DFT results

Crystal, System, Method, Remark, Result
amorphous gallium zinc oxide with an atomic Ga:Zn ratio of 1:1, "90 O atoms, melt-quench model no. 4, without defects", r2SCAN meta-GGA, not checked against measurements; a learned potential made the glass, mean initial-state O 1s BE shift of the 4 atoms with 4 Zn nearest neighbors (vs. the overall O mean) -0.42 eV
amorphous indium gallium oxide with an atomic In:Ga ratio of 3:1, "108 O atoms, melt-quench model no. 6, without defects", r2SCAN meta-GGA, not checked against measurements; a learned potential made the glass, "O 1s XPS binding energy shift from the all-O average (initial-state approximation, mean of the 23 sites bonded to 2 In and 1 Ga) -0.04 eV; O 1s XPS binding energy shift from the all-O average (initial-state approximation, mean of the 8 sites bonded to 2 In and 2 Ga) 0.19 eV; mean initial-state O 1s BE shift of the 19 atoms with 3 In nearest neighbors (vs. the overall O mean) -0.27 eV; O 1s XPS binding energy shift from the all-O average (initial-state approximation, mean of the 21 sites bonded to 3 In and 1 Ga) 0.12 eV; mean initial-state O 1s BE shift of the 27 atoms with 4 In nearest neighbors (vs. the overall O mean) 0.02 eV; O 1s XPS binding energy shift from the all-O average (initial-state approximation, mean of the 8 sites bonded to 1 In and 2 Ga) 0.20 eV"
amorphous In-Ga-Zn-O (In:Ga:Zn = 1:4:1), "11 O atoms (those within 4 Å of the defect) at an O vacancy holding one H (charge +1; as H on metal; the missing O was bonded to 3 Ga and 1 Zn; nearest metals Ga at 1.8 Å, Ga at 2.0 Å, Ga at 2.4 Å, Zn at 2.6 Å and Ga at 3.6 Å)", r2SCAN meta-GGA, "not checked against measurements; a learned potential made the glass; without the cell's charged background, about 0.2 eV higher per unit of positive charge", average initial-state O 1s BE shift vs. the same atoms in the defect-free cell 0.19 eV
amorphous In-Ga oxide (In:Ga = 1:1), "16 O atoms (those within 4 Å of the defect) at an O vacancy holding two H (charge 0; as two H on metals; the missing O was bonded to 3 Ga; nearest metals Ga at 1.6 Å, Ga at 2.1 Å, Ga at 2.4 Å, In at 3.3 Å and Ga at 3.4 Å)", r2SCAN meta-GGA, not checked against measurements; a learned potential made the glass; includes a lasting rearrangement of the glass, average initial-state O 1s BE shift vs. the same atoms in the defect-free cell 0.02 eV
amorphous In-Ga-Zn-O (In:Ga:Zn = 1:1:4), "11 O atoms (those within 4 Å of the defect) at an O vacancy (charge 0; the missing O was bonded to 1 In and 2 Zn; nearest metals Zn at 1.6 Å, Zn at 1.7 Å, In at 1.8 Å, Zn at 2.8 Å and In at 3.0 Å)", r2SCAN meta-GGA, not checked against measurements; a learned potential made the glass, average initial-state O 1s BE shift vs. the same atoms in the defect-free cell -0.27 eV
amorphous In-Ga-Zn-O (In:Ga:Zn = 5:1:6), "10 non-hydroxyl O atoms (those within 4 Å of the defect) at interstitial H (charge -1; as a hydroxyl; nearest metals Zn at 2.4 Å, In at 2.4 Å, Zn at 2.4 Å, In at 2.5 Å and Zn at 2.9 Å)", r2SCAN meta-GGA, "not checked against measurements; a learned potential made the glass; the structure isn't a minimum in HSE06; it may ionize in a larger cell; metals trap two of the electrons, and in HSE06 such forms are almost never as stable as charge +1; without the cell's charged background, about 0.2 eV higher per unit of positive charge", average initial-state O 1s BE shift vs. the same atoms in the defect-free cell 0.04 eV
amorphous Ga-Zn oxide (Ga:Zn = 5:1), "14 O atoms (those within 4 Å of the defect) at an O vacancy holding one H (charge -1; as H on metal; the missing O was bonded to 3 Ga; nearest metals Ga at 1.6 Å, Ga at 1.7 Å, Ga at 2.1 Å, Ga at 3.2 Å and Ga at 3.6 Å)", r2SCAN meta-GGA, "not checked against measurements; a learned potential made the glass; metals trap two of the electrons; without the cell's charged background, about 0.2 eV higher per unit of positive charge", average initial-state O 1s BE shift vs. the same atoms in the defect-free cell 0.02 eV
amorphous indium zinc oxide with an atomic In:Zn ratio of 5:1, "10 O atoms (those within 4 Å of the defect) at an O vacancy (charge +2; the missing O was bonded to 3 In; nearest metals In at 2.3 Å, In at 2.5 Å, In at 3.0 Å, In at 3.6 Å and In at 3.7 Å)", r2SCAN meta-GGA, "not checked against measurements; a learned potential made the glass; includes a lasting rearrangement of the glass; without the cell's charged background, about 0.2 eV higher per unit of positive charge", average initial-state O 1s BE shift vs. the same atoms in the defect-free cell -0.13 eV
amorphous In-Ga-Zn-O (In:Ga:Zn = 3:1:1), "9 non-hydroxyl O atoms (those within 4 Å of the defect) at interstitial H (charge +1; as a hydroxyl; nearest metals Ga at 2.4 Å, In at 2.6 Å, In at 2.7 Å, Zn at 2.8 Å and In at 3.0 Å)", r2SCAN meta-GGA, "not checked against measurements; a learned potential made the glass; without the cell's charged background, about 0.2 eV higher per unit of positive charge", average initial-state O 1s BE shift vs. the same atoms in the defect-free cell 0.08 eV
a-In2O3, "10 O atoms (those within 4 Å of the defect) at interstitial H (charge -1; as H on metal; nearest metals In at 1.8 Å, In at 2.0 Å, In at 2.9 Å, In at 3.1 Å and In at 3.1 Å)", r2SCAN meta-GGA, "not checked against measurements; a learned potential made the glass; usually not the lowest form at this charge; includes a lasting rearrangement of the glass; without the cell's charged background, about 0.2 eV higher per unit of positive charge", average initial-state O 1s BE shift vs. the same atoms in the defect-free cell -0.01 eV
a-InGaZnO4, "19 O atoms (those within 4 Å of the defect) at an O vacancy with one H 4.2 Å away (charge -1; as H on metal; the missing O was bonded to 2 In, 1 Ga and 1 Zn; the metals nearest to the vacant site are In at 1.6 Å, In at 2.0 Å, Zn at 2.2 Å, Ga at 3.3 Å and Ga at 3.4 Å)", r2SCAN meta-GGA, "not checked against measurements; a learned potential made the glass; metals trap two of the electrons, and in HSE06 such forms are almost never as stable as charge +1; without the cell's charged background, about 0.2 eV higher per unit of positive charge", average initial-state O 1s BE shift vs. the same atoms in the defect-free cell 0.01 eV
amorphous indium gallium oxide with an atomic In:Ga ratio of 1:5, "13 non-hydroxyl O atoms (those within 4 Å of the defect) at interstitial H (charge +1; as a hydroxyl; nearest metals Ga at 2.4 Å, Ga at 2.5 Å, Ga at 2.6 Å, In at 2.8 Å and Ga at 2.8 Å)", r2SCAN meta-GGA, "not checked against measurements; a learned potential made the glass; without the cell's charged background, about 0.2 eV higher per unit of positive charge", average initial-state O 1s BE shift vs. the same atoms in the defect-free cell 0.23 eV
amorphous In-Ga-Zn-O (In:Ga:Zn = 2:1:3), "12 O atoms (those within 4 Å of the defect) at interstitial H (charge -1; as H on metal; nearest metals Zn at 1.7 Å, Zn at 1.9 Å, Zn at 2.5 Å, Zn at 2.8 Å and Zn at 3.1 Å)", r2SCAN meta-GGA, "not checked against measurements; a learned potential made the glass; usually not the lowest form at this charge; includes a lasting rearrangement of the glass; without the cell's charged background, about 0.2 eV higher per unit of positive charge", average initial-state O 1s BE shift vs. the same atoms in the defect-free cell -0.11 eV